Computed values

At the PBEsol on HSE06 geometries level, Pd replacing Hf in monoclinic HfO2 [P21/c] (charge -3, spin 1/2, about C1 symmetry, nucleus: O with 4 Hf at 2.08 to 2.32 Å, 4.56 Å from the atom with the most spin) shows an isotropic ¹⁷O hyperfine constant A_iso of -4.59 MHz, a uniaxial hyperfine constant b of the oxygen-17 nucleus (A∥ = a + 2b) of -1.24 MHz, an eQV_zz/h at the ¹⁷O nucleus of -0.67 MHz and an atomic spin population (Voronoi partitioning) of 0.009 electrons.
At the rev-vdW-DF2 level, C2H4 adsorbed on Rh(100) (remark: this method missed its lab check) shows an adsorbate binding energy (negative = attractive) of -1.43 eV and a formation energy w.r.t. CH4(g) + H2(g) of 0.92 eV.
At the LAK on r²SCAN geometries level, a Ga atom (bonded to 4 O; 3.73 Å from the defect) at an O vacancy holding two H (charge +2; as one H on metal and a hydroxyl; the missing O was bonded to 1 Ga and 3 Zn; nearest metals Zn at 1.7 Å, Zn at 2.0 Å, Zn at 2.9 Å, Ga at 3.0 Å and Zn at 3.1 Å) in amorphous ternary oxide containing gallium and zinc in a mole ratio of 1 to 2 (remark: such values missed their lab check; a learned potential made the glass; includes a lasting rearrangement of the glass) shows a NQCC C_Q for Ga-71 of -13.6 MHz.
According to rev-vdW-DF2, the band of the antisymmetric C-H stretch of CH3 bonded to C (4 modes per cell) at the reacting site before the step O-H* + (O)2Hf(NEtMe)2* → (O)3Hf(NEtMe)* + HNEtMe (earlier: Hf(NEtMe)4 binds at O-H and loses NEtMe as HNEtMe, then the grafted group loses NEtMe as HNEtMe to another O-H) on amorphous SiO2 surface carrying 4.1 × 10¹⁴ OH/cm² (cell area 1.5 nm²) (remark: one small patch, and a learned potential made the glass) has an avg. bond length (stretching bonds) of 1.102 Å.
At the PBEsol on r²SCAN geometries level, In diffusing by the vacancy mechanism in RuSi [Pm-3m] (occupying the Ru lattice site, associated with a missing Ru atom) (remark: not checked against measurements; may not be converged with the cell's size) shows an impurity–vacancy binding energy (positive if attractive) of 0.41 eV.
According to r²SCAN on rescaled PBEsol geometries, a freestanding (111) thin film (t = 0.68 nm) of Pt [Fm-3m] (3 layers of atoms, upper face decorated with ordered chlorine adatoms at an areal density of 7.5 nm⁻²) has a density of states at the Fermi energy per conductor atom of 1.52 states/(eV atom).
According to r²SCAN+rVV10, a surface Ta atom (bonded to 10 Ta, and to O of the adsorbate; 0.1 Å above the adsorbate-free surface's top heavy atom; one of 2 alike) beside the adsorbed product of the step OMe* → H2C=O* + H* (earlier: OMe is adsorbed alone) on pristine Ta(110) (0.81 nm⁻² coverage) (remark: the product may have lower forms) has a Ta-Ta bond length (min) of 2.81 Å, a longest Ta–Ta bond length of 3.45 Å and a surface–adsorbate Ta–O bond length of 2.08 Å.
According to r²SCAN+rVV10, the reaction Se-Se + HCl → Se-Cl + H-Se of one molecule with one Se-Se bond in As2Se3 (amorphous) (at one 2.33 Å bond picked as typical, with the attacked Se bonded to 1 Se and 1 As, and the leaving Se to 1 Se and 1 As at an angle of 108° to the bond, in the product) (remark: a learned potential made the glass) has a Se–Se distance between the attacked center and the leaving atom of 3.32 Å, a Se–Cl distance (attacked atom to the molecule's Cl) of 2.25 Å, a distance between the attacking molecule's chlorine and the transferring hydrogen of 2.95 Å and an internuclear distance r from the migrating H to the leaving-group Se of 1.49 Å.
According to ωB97M-V//ωB97X-D3(BJ), gaseous VEt3(OH) (name: triethyl(hydroxo)vanadium) has a V 3d AO contribution to the ionized MO (vertical ionization) of 90 % and a hole-orbital RMS radius (vertical ionisation) of 1.1 Å.
According to r²SCAN, a Ga-on-Zn antisite neighboring an In monovacancy in InGaZnO4 [P2/m] (cations ordered, In site, first shell of 6 O with mean distance 2.19 Å, m_tot = 1 μB at q = -1 and 0 μB at q = -2) (remark: such energies were too low in their lab check) has a vertical photoluminescence energy for electron capture at charge -1 of 0.78 eV and a vertical optical ionization energy, hole to the valence band, initial charge state -1 of 1.01 eV.
At the PBEsol on HSE06 geometries level, S on N's site next to a vacancy of N in wurtzite GaN [P63mc] (charge +1, spin 1/2, about C1 symmetry, nucleus: S with 4 Ga at 2.26 to 2.34 Å, part of the defect, 3.61 Å from the atom with the most spin) shows a quadrupole coupling constant (QCC) eQV_zz/h for sulfur-33 of -3.45 MHz and an atomic spin population (Voronoi partitioning) of 0.002 electrons.
According to HSE, the in-layer Mn interstitial defect in free-standing ML 2H-MoTe2 has a favoured charge state q for EF in the middle of the gap of 0.00 e, an upper limit of the stable charge-state range of 1 e and a most negative stable charge state of -1 e.
At the r²SCAN level, cleavage through a sheet of La on Mo sites in the (100) plane of Mo [Im-3m] (2.52 La per nm² or 1 per 4 primitive cells of the plane, neutral cell, cut between atomic planes 1.58 Å apart, with La on the relaxed surface after cleaving) (remark: r2SCAN probably overstates the clean faces' magnetism) shows a net Bader charge of lanthanum of 1.14 e, a minimum La-Mo distance of 3.252 Å and a vertical position of La with respect to the outermost host atom (positive outward) of 0.98 Å.
At the rev-vdW-DF2 level, the reaction Si2H6* + I* → SiH3SiH2* + HI* on Si-terminated NbSi2(10-12) precovered with 5.2 I per nm² (1.53 nm² cell) (remark: not checked against measurements; the surface itself rearranges; an adsorbed state may be short-lived; the layer rearranges into a higher form than its reference, and a lower one may exist) shows a reaction energy with each species adsorbed separately of 0.46 eV.
At the r²SCAN on HSE06 geometries level, Co replacing Ti in anatase TiO2 [I41/amd] (charge 0, spin 1/2, about C2v symmetry, nucleus: Ti with 6 O at 1.92 to 2.00 Å, 3.03 Å from the atom with the most spin, mean of 2 alike) (remark: hardly checked against measurements for such a metal; a lower, rearranged state exists; in a test radical the isotropic part was over 25% off the all-electron value) shows an isotropic part of the ⁴⁷Ti hyperfine tensor of -3.27 MHz and a ⁴⁷Ti anisotropic hyperfine coupling b (A∥ = a + 2b) of -0.33 MHz.
At the r²SCAN+rVV10//rev-vdW-DF2 level, the reaction CHCHCHCHCHCCHCH* → CHCHCCHCH* + CHCHCH* on Al/Cu-terminated η2-CuAl(001) (axes b < c < a) (remark: the same calculation in rev-vdW-DF2 missed its lab check; the surface itself rearranges) shows an activation energy from the adsorbed reactant of 1.07 eV.
According to r²SCAN+rVV10//rev-vdW-DF2, Hf(HF)NF on Hf/N-terminated HfN(100) (remark: the same calculation in rev-vdW-DF2 missed its lab check; some starts fell apart, so it may be short-lived) has a formation energy ΔEf with respect to solid hafnium and gaseous HF, NH3 and H2 of -3.63 eV.
At the harmonic transition-state theory on r²SCAN+rVV10//rev-vdW-DF2 level, the reaction Ir(EtCp)(cod)* → Ir(cod)* + (EtCp)* on Ir(211) precovered with 5.5 H per nm² (1.82 nm² cell, cod: 1,5-cyclooctadiene) (remark: the same calculation in rev-vdW-DF2 missed its lab check on clean surfaces' barriers; an adsorbate's ring lies on the surface, and has nearly left its metal; the barrier may be far too high, as the path may not begin at the reactant's lowest pose; DFT didn't follow the whole path; may be too fast, as any rise to the separated fragments isn't counted) shows a log10(kf/s⁻¹) at 200 °C of -14.1, a log10(kf/s⁻¹) at 300 °C of -8.9 and a log10(kf/s⁻¹) at 400 °C of -5.3.
At the r²SCAN+rVV10//rev-vdW-DF2 level, the reaction Ni(CH2CHCH2)(Cp)* → Ni(CH2CHCH)(Cp)* + H* on Ni-terminated δ-Ni2Si(100) (axes b < a < c) precovered with 3.8 Cl per nm² (surface cell area 1.05 nm²) (remark: the same calculation in rev-vdW-DF2 missed its lab check on clean surfaces' barriers; the layer rearranges into a higher form than its reference, and a lower one may exist; the barrier may be too high, as the path starts above the reactants' lowest state) shows an activation energy from the adsorbed reactant of 0.62 eV.
According to HSE06 on r²SCAN geometries, a Zn atom (bonded to 4 O; 2.66 Å from the defect) at interstitial H (charge +1; as a hydroxyl; nearest metals Zn at 2.2 Å, Zn at 2.3 Å, Zn at 2.4 Å, Zn at 2.5 Å and Zn at 2.6 Å) in amorphous ternary oxide containing indium and zinc in a mole ratio of 1 to 5 (remark: such values missed their lab check; a learned potential made the glass; the sign means little, as η is near 1) has a ⁶⁷Zn quadrupole coupling constant (C_Q) of -20.6 MHz.
At the r²SCAN + T-matrix level, Fe replacing C in 3C-SiC (spin-1/2 defect with net charge +1, off-site Fe in a vacancy-interstitial-type geometry) (remark: not checked against measurements; the defect's scattering is probably a little low; a charged defect's resonance can depend on the cell's size; leaves out scattering by the defect's spin or reorientation) shows a f_res,min from the phonon scattering phase shifts, sharp or broad resonance of 3.8 THz.
At the ωB97X-D3(BJ) level, the gas-phase protolysis SiH3N(CH3)2 + HN(CH3)2 → SiH2(N(CH3)2)2 + H2 shows a length of the reacting Si–H bond in the first reactant of 1.49 Å, a Mayer bond order (MBO) of the reactive Si–H bond in the first reactant of 0.95, a Hirshfeld charge of Si in the first reactant of 0.34 e, a length of the reacting H–N bond in the second reactant of 1.01 Å and a Mayer bond order of the reacting H-N bond in the second reactant of 0.98.
At the r²SCAN level, a Cl interstitial defect in TiAlN2 [I41/amd] (secondary low-energy Cl kick-out site at N, 3 Al, 3 Ti and 5 N nearest neighbours, off-site N relaxation, 0.24 Å from the nearest ideal N site) shows a ħω_min of the three Cl normal modes (frozen host) of 41 meV, a second-lowest of the three local vibrational mode energies of Cl (host atoms fixed) of 50 meV and a highest Cl vibrational frequency ħω in the rigid-lattice approximation of 51 meV.
According to DLPNO-CCSD(T)/CBS//B3LYP-D4 plus ωB97M-V/SMD solvation, the aqueous cleavage of the Si-H bond of SiH(NH2)2-H (a cluster model of hydrogen-rich nitride or polysilazane) by F⁻ (3 further explicit waters, etchant at 1 mol/L, associative path) (remark: this method missed its lab check) has a Gibbs free energy of intermediate 3 (bond cleaved, new group on the central atom) relative to the separated reactants at 25 °C of 37.7 kJ mol⁻¹, a Gibbs energy ΔG of the fourth TS (silicon–nitrogen bond cleavage and hydrogen transfer) relative to the separate reactants at 25 °C of 47.3 kJ mol⁻¹ and a Gibbs free energy change from the separated reactants to the product complex at 25 °C of -46.7 kJ mol⁻¹.
According to r²SCAN, bulk AlN (P63mc) in which carbon occupies 6.25% of the aluminum positions (impurity density 3.0×10²¹ cm⁻³) (neutral dopant superlattice, lattice fixed at the undoped r2SCAN value, Cs site, without SOC) (remark: not checked against measurements) has a lowest majority-spin CBM sublevel shift (doped minus undoped) of -0.338 eV, a spectral weight of the lowest sublevel of the split conduction band edge (majority spin) of 64 %, a shift of the second-lowest majority-spin component of the split CBM relative to the undoped CBM of 0.572 eV, a SW of the second-lowest conduction-band-edge sublevel, majority spin of 10 %, a shift upon doping of the third-lowest split CB-edge level, spin-majority of 0.800 eV and a third-lowest split CB-edge level spectral weight, majority spin of 11 %.
According to PBEsol on HSE06 geometries, Rh replacing Al in corundum (Al2O3) (charge -3, spin 1/2, about C1 symmetry, nucleus: O with 3 Al at 1.79 to 1.86 Å and 1 Rh at 2.12 Å, 2.12 Å from the atom with the most spin) (remark: this charge is never the stable one) has an isotropic ¹⁷O hyperfine constant A_iso of -39.5 MHz, a uniaxial hyperfine constant b of the oxygen-17 nucleus (A∥ = a + 2b) of -11.7 MHz, an eQV_zz/h at the ¹⁷O nucleus of -1.00 MHz and an atomic spin population (Voronoi partitioning) of 0.068 electrons.
At the LAK with a full core hole on r²SCAN geometries level, an O atom (neighbours Zn at 2.19 Å (which has 6 O), In at 2.19 Å (6 O), In at 2.22 Å (6 O), In at 2.27 Å (6 O)) in amorphous In-Ga-Zn oxide (In:Ga:Zn = 5:1:6) (defect-free, quenched sample 7, 1 eV broadening, energy scale calibrated to ZnO's measured peak) (remark: not checked against measurements; a learned potential made the glass) shows a cross section at the 1st of 2 maxima in the O K-edge NEXAFS spectrum of 1.00 Mb and an absolute height of the 2nd of 2 peaks in the oxygen K-edge absorption spectrum of 0.79 Mb.
At the RPBE//rev-vdW-DF2 level, Me-amd adsorbed on Al-terminated NiAl(100) (Me-amd: N,N'-dimethylacetamidinate) (remark: the same calculation in rev-vdW-DF2 missed its lab check) shows an energy of formation from CH4(g), NH3(g) and H2(g) of 3.75 eV.
At the r²SCAN level, Ga replacing Si near the interface of Si3N4 on the polar Al0.25Ga0.75N surfaces (1.7 Å into the a-Si3N4 layer from interface 1 with the (0001) metal face of Al0.25Ga0.75N, bonded to 4 N) (remark: one site in one model; shallow levels aren't counted) shows a stable charge state at the VBM of Al0.25Ga0.75N of 0.00 e and a charge state with the lowest formation energy for EF at the CBM of Al0.25Ga0.75N of -1 e.
According to HISS, C_i in the interfacial region of Si4O5N2 on Si(001) (0.7 Å into the Si from interface 2, bonded to 1 H + 3 Si at charge +2, bonded to 3 Si at charge -2) (remark: one site in one model; the defect moves or rebonds away from this site; the same calculation in HSE06 missed its lab check) has an ε(+2/+1) − E_VBM, Si of 0.31 eV and an ε(+1/0) − E_VBM, Si of 0.37 eV.
According to transition-state theory on r²SCAN+rVV10, a single Mg adatom at a close-packed step of Cu(100) (remark: this method missed its lab check on barriers; the prefactor is assumed, and may be tenfold off) has a single-path rate of adatom descent at the step via atomic exchange at 25 °C of 73 s⁻¹, a single-path rate of adatom descent at the step via atomic exchange at 100 °C of 11000 s⁻¹, a single-path rate of adatom descent at the step via atomic exchange at 250 °C of 3.1e+06 s⁻¹ and a single-path rate of adatom descent at the step via atomic exchange at 400 °C of 7.2e+07 s⁻¹.
According to LAK ΔSCF on r²SCAN geometries, a Ga atom (with a share of the trapped electrons; neighbours O at 1.84, 1.91 and 2.11 Å; nearest metal Zn at 2.46 Å; 1.49 Å from the defect) at an O vacancy with one H 2.2 Å away (charge -1; as H on metal; the missing O was bonded to 1 In, 1 Ga and 2 Zn; the metals nearest to the vacant site are Zn at 1.4 Å, Ga at 1.5 Å, Zn at 2.0 Å, In at 2.4 Å and Zn at 3.4 Å) in amorphous In-Ga-Zn oxide (In:Ga:Zn = 4:2:3) (remark: not checked against measurements; a learned potential made the glass; it may ionize in a larger cell; metals trap two of the electrons, and in HSE06 such forms are almost never as stable as charge +1; without the cell's charged background, about 0.2 eV higher per unit of positive charge) has a Ga 2p binding energy relative to the average for gallium in the defect-free film of -0.58 eV.